Calculated properties

orthorhombic TiWO5 [Pmc2_1, no. 26] (shear strain of +0.75% between the [001] and [010] directions) was studied in PBE (remark: doubtful: the cell may not be fully relaxed), where its computed band gap equals 0.83 eV.
rhombohedral Y3InN4 [R-3m, no. 166] was studied in RPBE, where its computed band gap equals 0.98 eV.
Within PBEsol, WMoP3Sb [Cm] is found to have a computed band gap of 0.00 eV.
Within PBEsol, MnP-type PtSi (under biaxial strain of +1% in the (100) plane) is found to have a computed band gap of 0.00 eV. When unstrained PtSi (B31, Pnma) is measured, the band gap is 0 eV (a metal, no gap).
monoclinic Pd2Ni6Ge7Si [Pm, no. 6] (under biaxial strain of +1% in the (001) plane) was studied in r2SCAN, where its computed band gap equals 0.00 eV.
monoclinic Sc2Ti2O7 [C2/m, no. 12] was studied in HSE06, where its computed band gap equals 5.32 eV.
monoclinic PbGe2SiO8 [C2, no. 5] was studied in HSEsol, where its computed band gap equals 3.17 eV.
Mg3ZnO4 [Cmmm] was studied in HSE06@PBE, where its computed band gap equals 5.00 eV.
orthorhombic TaCoAl [Cmmm, no. 65] was studied in PBEsol, where its computed band gap equals 0.00 eV.
rhombohedral perovskite KNbO3 (uniaxially strained by -2.4% along [11-20], zero transverse strain) was studied in HSE06@PBE, where its computed band gap equals 4.02 eV.
Within PW91, PbGe2S3 [P-3m1] (remark: doubtful: the gap is so narrow that the bands may be crossed or inverted) is found to have a computed band gap of 0.03 eV.
AlN was studied in AM05, where its computed band gap equals 4.18 eV. Experiment gives it a band gap of 6.2 eV (2H, 300 K).